- initially clean α-MoO3(010) surface after adsorption of 10.8 HF molecules per nm², reaction HF(g) → HF(surface, split or whole), lateral cell area of 1.29 nm²: RPA@PBEsol//r2SCAN+rVV10 (remark: not checked against measurements; a rebuilt layer, which a real surface needn't reach; the slab may be too thin) mean differential reaction energy over the range from zero to this coverage -0.34 eV
- clean GaN (10-10), reaction NH3(g) → NH2* + H* (dissociative adsorption; NH2 goes to the B atom and H to the N atom) at two bonded surface atoms (bare B and bare N), 1.32 nm² slab cell: RPBE//r2SCAN+rVV10 (remark: not checked against measurements; the adsorbed state is at another site) adsorption energy of the reactant before it reacts (negative values mean binding) -1.12 eV
- tetragonal niobium trialuminide (NbAl3) (I4/mmm), D0_22, uniaxial-stress compression along [100], lateral stresses relaxed to zero: DFT (r2SCAN) (remark: past the first instability in r2SCAN) stiffness of the softest long-wavelength acoustic mode at 12% compressive strain 21.6 GPa
- GaAs (F-43m) with a substitutional antimony concentration of 1.4×10²¹ cm⁻³ (6.25% of the arsenic sublattice), periodically doped with neutral impurities, r2SCAN cell parameters from before doping, excluding SOC: HSE06 on r2SCAN geometries (remark: not checked against measurements) doping-induced valence band edge shift (aligned at the host cores) 0.080 eV, spectral weight retained by the valence band edge 97 %, Sb character at the top of the valence band 11 %, shift of the conduction band minimum on doping, referenced to the host atomic cores 0.087 eV, spectral weight PKm(k) of the conduction band edge state 93 %, CBM weight on Sb 1.8 %
- 2-atom manganese cluster on the (111) surface of aluminum, putative global minimum, unreacted with the surface: DFT-PBEsol (remark: the same calculation in r2SCAN+rVV10 missed its lab check; rests on an intact structure that is metastable against reacting with the surface; its magnetic state differs between methods) binding energy per atom relative to isolated adatoms (positive = bound) 0.37 eV, energy to remove one atom from the cluster as an isolated adatom 0.75 eV, Eb = (E_slab + n E_atom − E_cluster/slab)/n 2.89 eV
- polar orthorhombic hafnium dioxide (Pca2_1), complex formed by magnesium at the hafnium position and silicon at the hafnium position, charge -3, C1 symmetry, local vibrational mode: the highest of 2, mainly a stretch of O-Si: PBEsol at r2SCAN's lattice (remark: its lab check passed, but had no case like this) harmonic vibrational frequency 787 cm⁻¹
- hydroxylated α-Al2O3(1-102), with 4.1 terminal OH and 4.1 bridging OH per nm², Cl atom (in Cl3Si; bonded to Si; one of 3 alike) of reacted SiCl4 (split into Cl3Si (on O) and Cl (on Al)), coverage 0.82 per nm²: r2SCAN ΔSCF on r2SCAN+rVV10 geometries (remark: its lab check passed, but had no case like this; other products may be lower) Cl 2p3/2 binding energy (referenced to the vacuum level of the adsorbate-free surface, calibrated to one measured line) 206.04 eV
- cubic metallic rhodium (Rh) (Fm-3m), vanadium atoms randomly occupying rhodium lattice sites, 12.0 defects per 100 lattice sites: DFT-PBEsol typical spacing from one vanadium atom to the closest other vanadium atom 2.83 angstrom, typical separation of V from its nearest Rh neighbour 2.57 angstrom, typical spacing from one rhodium atom to the closest other rhodium atom 2.63 angstrom
- amorphous In-Ga oxide (In:Ga = 1:5), Ga atom (bonded to 4 O at 1.83 to 1.86 Å), defect-free, quenched sample 7: r2SCAN with semicore states (remark: such values missed their lab check; a learned potential made the glass) C_Q(⁷¹Ga) 18.4 MHz
- gaseous MoO2(OMe)2, name: dimethoxodioxomolybdenum: binary-encounter-Bethe (BEB) theory on G0W0 levels//ωB97X-D3(BJ) (remark: not checked against measurements) kiz (Maxwellian, Te = 2 eV) 2.2e-16 m³/s, kiz (Maxwellian, Te = 3 eV) 2.2e-15 m³/s, kiz (Maxwellian, Te = 5 eV) 1.7e-14 m³/s, kiz (Maxwellian, Te = 10 eV) 1e-13 m³/s
- interstitial H in a non-crystalline In-Ga-Zn mixed oxide (In:Ga:Zn = 10:1:1 by moles of metal), structure 2, 177 atoms per cell: HISS + transition-state theory with r2SCAN prefactors (remark: a learned potential made the glass; the activation energy is too high, to judge by measurements) log10 of the defect diffusion coefficient in cm²/s for charge state +1 at 100 °C -22.7, log10 of the defect diffusion coefficient in cm²/s for charge state +1 at 200 °C -18.1, log10 of the defect diffusion coefficient in cm²/s for charge state +1 at 300 °C -15.0, log10 of the defect diffusion coefficient in cm²/s for charge state +1 at 400 °C -12.9
- non-crystalline In–Ga–Zn oxide with [In]:[Ga]:[Zn] = 3:1:1, O atom (bonded to 2 In and 1 Zn; 3.42 Å from the defect) at interstitial H (charge -1; as a hydroxyl; nearest metals Zn at 2.6 Å, In at 2.9 Å, In at 2.9 Å, Ga at 3.0 Å and In at 3.1 Å): HSE06 on r2SCAN geometries (remark: such values missed their lab check; a learned potential made the glass; it may ionize in a larger cell; metals trap two of the electrons, and in HSE06 such forms are almost never as stable as charge +1) electric quadrupole coupling constant C_Q of the O-17 nucleus 5.89 MHz
- wurtzite AlN (P63mc), Y on Al's site, charge +1, spin 1/2, about Cs symmetry: hybrid DFT (HSE06) total spin-up minus spin-down population of the Al atoms -0.01 electrons, total spin-up minus spin-down population of the N atoms 0.95 electrons, total spin-up minus spin-down population of the Y atoms 0.05 electrons
- amorphous HfO2 sandwiched between TaN(001) electrodes with 4.8 additional O atoms/nm², N atom (bonded to 5 Ta at 2.10 to 2.23 Å; 3.1 Å from the defect's centre; in the electrode's outer plane) at Si on Hf's site (3.0 Å into the amorphous HfO2 from the electrode's outer plane) in a stack: DFT (r2SCAN) (remark: one small model of the interface; the stack has a lower, rebuilt form; includes a wider rearrangement of the stack) ground-state atoms-in-molecules (AIM) charge on N -1.77 e
- amorphous InZnO_x (In/Zn = 2/1), In atom (bonded to 6 O; 3.80 Å from the defect) at an O vacancy (charge +2; the missing O was bonded to 3 In; nearest metals In at 2.1 Å, In at 2.5 Å, In at 2.8 Å, Zn at 3.0 Å and Zn at 3.3 Å): DFT (r2SCAN) (remark: such values missed their lab check, which had only other elements; a learned potential made the glass; includes a lasting rearrangement of the glass; the sign means little, as η is near 1) C_Q (e²qQ/h) of ¹¹⁵In -174 MHz, asymmetry ηQ of the quadrupole coupling tensor 0.98
- bare monoclinic ZrO2(-111), surface Zr atom (bonded to 6 O, and to Br of the adsorbate; 1.3 Å below the adsorbate-free surface's top heavy atom; one of 3 alike) beside reacted SiBr4 (split into Br3Si (on O and Zr) and Br (on Zr)), coverage 0.75 per nm²: HSE06 ΔSCF on r2SCAN+rVV10 geometries (remark: its lab check passed, but had no case like this; other products may be lower; less sure for a transition metal in a compound) ΔBE(Zr 3d5/2) vs. the substrate peak -0.04 eV
- the reaction Ru(cyclo[CH2CHCHCHCHCH])* → Ru* + cyclo[CH2CHCHCHCHCH]* on Ru(0001) precovered with 3.9 CO per nm², 1.02 nm² cell: RPBE//rev-vdW-DF2 (remark: this method puts whole depositions too far uphill) ΔrE for separately adsorbed species 0.38 eV
- cubic hafnium(IV) carbide (HfC) (Fm-3m), vacancy-mediated aluminum diffusion, C-site substitutional–vacancy pair, vacancy also on the C site: DFT (r2SCAN) (remark: not checked against measurements) vacancy–solute binding energy, positive for attraction 0.09 eV
- (100) surface of silicon, initially bare with p(2×2) buckled dimers, after addition of 13.5 fluorine atoms per square nanometer, one impact of a neutral 25 eV Xe atom, along the normal, aimed 0.1 Å from the highest Si atom, closest distance of the line 1.30 Å to F 0.8 Å above the top and 1.50 Å to F 0.6 Å above the top, with the slab at 0 K, depths taken from the host's highest atom, positive beneath, negative above: r2SCAN molecular dynamics (remark: one trajectory, not a mean) total kinetic energy of the slab atoms after 88.8 fs 10.77 eV, total kinetic energy of the slab atoms after 130.3 fs 8.99 eV, total kinetic energy of the slab atoms after 213.8 fs 5.44 eV, total kinetic energy of the slab atoms after 340.7 fs 5.52 eV, total kinetic energy of the slab atoms after 466.7 fs 4.39 eV, total kinetic energy of the slab atoms after 550.7 fs 4.57 eV
- non-crystalline In–Ga–Zn oxide with [In]:[Ga]:[Zn] = 2:3:1, O atom (bonded to 1 In and 2 Ga at 1.83 to 2.11 Å), defect-free, melt-quenched sample 4: LAK on r2SCAN geometries (remark: such values missed their lab check; a learned potential made the glass) electric quadrupole coupling constant C_Q of the O-17 nucleus 6.26 MHz
- Sr/Ti co-substituted wurtzite GaN with cation-site fractions of 4.17% Sr and 4.17% Ti, zero external stress, random alloy modelled by one Ga44Sr2Ti2N48 SQS: r2SCAN+rVV10 Q_Bader(N), mean -1.67 e
- the aqueous cleavage of the Si-O bond of Si(OH)2-O in the ring Si(OH)2O(SiH2O)4 (a cluster model of SiO2) by OH⁻ with N(CH3)4⁺, 3 further explicit waters, etchant at 1 mol/L, its parts already together, associative path: ωB97M-V/C-PCM//B3LYP-D4 (remark: this method missed its lab check; the change with temperature is unreliable) decadic logarithm of the Eyring–Polanyi rate per bond in s⁻¹ at 80 °C with the pre-formed etchant complex at 1 mol dm⁻³ 4.9
- Si dangling bond (backed by three O) with added SH near the interface of SiO2 on Si0.75Ge0.25(001) strained to Si, 3.6 Å into the a-SiO2 from interface 2: DFT (r2SCAN) (remark: one site in one model; its depth differs with its charge; this method missed its lab check) equilibrium S-H bond length, charge state 0 1.346 angstrom, ν̃_harm(S-H), charge state 0 2663 cm⁻¹, anharmonic ν(S-H), q = 0 2571 cm⁻¹, harmonic ν(S-D) at q = 0 1912 cm⁻¹, anharmonic S-D stretch wavenumber at charge state 0 1865 cm⁻¹
- periclase (magnesium monoxide), complex formed by boron at the magnesium position and lithium at the magnesium position, charge 0, Cs symmetry, local vibrational mode: the highest of 4: PBEsol at r2SCAN's lattice (remark: its lab check passed, but had no case like this) harmonic vibrational frequency 1191 cm⁻¹